Computed values

Crystal	Space group	Method	Result
BaMg2Au4Zn	R-3m	r2SCAN	colour CIELAB (L*) 85; colour CIELAB (a*) 1; colour CIELAB (b*) -6; colour CIELAB (C*) 6
VCuGaAl	Pmmm	r2SCAN	bulk modulus 149 GPa